Computed values

- cubic TiW (space group Pm-3m), -2.4% uniaxial strain parallel to [111]: DFT (PBE) lattice constant a 3.173 Å, density 12.05 g/cm³, mean distance to the nearest neighbour 2.686 Å, shortest distance from W to its first shell of neighbours 2.686 Å, longest distance from W to its first shell of neighbours 2.768 Å, mean transverse strain 0.957 %
- orthorhombic Ti8CN7 (space group Cmmm), ε_biax = +1% in the (001) plane: r2SCAN meta-GGA lattice constant a 6.070 Å, lattice constant b 12.15 Å, lattice constant c 4.232 Å, density 5.247 g/cm³, mean distance to the nearest neighbour 2.116 Å, shortest distance from Ti to its first shell of neighbours 2.116 Å
- GdTiO3Cl (space group C2/m): PBE+U lattice constant a 9.871 Å, lattice constant b 3.947 Å, lattice constant c 10.08 Å, β of the conventional cell 106.3 °
- hexagonal TaNbP2 (space group P-6m2), at 8 GPa: r2SCAN meta-GGA lattice constant a 3.273 Å, lattice constant c 6.601 Å, density 9.104 g/cm³, mean distance to the nearest neighbour 2.508 Å, shortest distance from P to its first shell of neighbours 2.507 Å, longest distance from P to its first shell of neighbours 2.510 Å